Simulation summary

r2SCAN run on rhombohedral CdCl6Na2Pb (R3, no. 146), +1% [1-100] uniaxial strain finished: unit-cell parameter a = 7.036 angstrom, unit-cell edge length c = 18.79 angstrom, ρ = 3.601 g/cm³, mean distance to the closest neighbouring atom = 2.691 angstrom, smallest first-neighbour distance of sodium = 2.734 angstrom, longest center-to-vertex distance in the Na coordination polyhedron = 2.882 angstrom